DFT results

An isolated sheet of Janus PtSSe in P3m1, trigonal (3L) was studied in DFT (r2SCAN) (remark: doubtful), where its valence band maximum below the vacuum level equals 4.54 eV.

Within DFT (r2SCAN), the rosiaite-type lead metaantimonate(11-20) surface (10.8 Å thick) is found to have a valence band maximum below the vacuum level of 7.54 eV.

the GaInAsSb(11-20) surface in R3m, rhombohedral (8.8 Å thick) was studied in hybrid DFT (HSE06), where its valence band maximum below the vacuum level equals 5.10 eV.

Within hybrid DFT (HSE06), the rock-salt scandium(III) nitride(001) surface (11.3 Å thick) is found to have a valence band maximum below the vacuum level of 4.10 eV.

Within hybrid DFT (HSE06), the InScYN3(010) surface in Imm2, orthorhombic (4.7 Å thick) is found to have a valence band maximum below the vacuum level of 4.26 eV.

the CuScTe2(11-20) surface in P3m1, trigonal (6.4 Å thick) was studied in DFT-PBE, where its valence band maximum below the vacuum level equals 4.88 eV.

the CuLiS(101) surface in P42/mmc, tetragonal (9.5 Å thick) was studied in PBE+D3, where its valence band maximum below the vacuum level equals 3.42 eV.

Within DFT-PBEsol, the (010) surface of MgZn3O4 in Cm (6.5 Å film) is found to have a valence band maximum below the vacuum level of 5.90 eV.